Calculated properties

| Formula | System | Method | Result |
|---|---|---|---|
| gaseous Sc(NH2)(OiPr)2⁺ | doublet, cation of: amidodiisopropoxoscandium | ωB97X-D3(BJ) | distance between Sc and N 2.311 angstrom; Sc–O distance (center to ligand) 1.811 angstrom; smallest N–Sc–O bond angle 109 degrees; θ_max(N–Sc–O) 110 degrees; O–Sc–O angle 122 degrees |
| second transition state in the aqueous cleavage of the Sc-N bond of ScCl2(H2O)-NHSc(OH)2(H2O) (a cluster model of ScN) by H2O2 (keeping its O-O bond) | 3 further explicit waters, etchant at 1 mol/L, a path on which the metal first binds the new group; at this point: H transfer | B3LYP-D4/C-PCM | Sc(central)–N(leaving) bond length 2.180 angstrom; abs(ν_imag) 546 cm-1 |
| intermediate of the gas-phase ligand exchange Sc(N(CH3)2)3 + AlCl3 → Sc(N(CH3)2)2Cl + Al(N(CH3)2)Cl2 | singlet, with both the old and the new bonds | ωB97X-D3(BJ) | interatomic distance R(Sc-N) for the bond cleaved during the reaction 2.24 angstrom; Mayer bond order for the scandium–nitrogen bond that undergoes cleavage in the reaction 0.42; interatomic distance R(Al-Cl) for the bond cleaved during the reaction 2.25 angstrom; Mayer bond order for the aluminum–chlorine bond that undergoes cleavage in the reaction 0.70; separation of the scandium and chlorine atoms between which the reaction forms a bond 2.54 angstrom; scandium-chlorine bond order from Mayer analysis for the bond that the reaction forms 0.53 |
| gaseous Sc(NH2)(NEtMe)2⁻ | doublet, anion of: amidobis(ethylmethylamido)scandium | ωB97X-D3(BJ) | Sc–N distance (center to ligand) 2.046 angstrom; min ∠N-Sc-N 108 degrees; θ_max(N–Sc–N) 117 degrees |
| gas-phase ligand exchange between ScBr3 and Al(N(CH3)2)3 to form Sc(N(CH3)2)Br2 and Al(N(CH3)2)2Br | - | ωB97X-D3(BJ) | interatomic distance R(Sc-N) of the newly created bond in the first product 1.93 angstrom; BO_Mayer(Sc–N) of the new bond in product 1 1.09; q_Hirshfeld(Sc) in product 1 0.62 e; Al-Br distance (new bond, second product) 2.26 angstrom; Mayer bond order (MBO) of the newly formed Al–Br bond in the second product 1.12; Hirshfeld charge of the aluminum atom in the second product 0.54 e |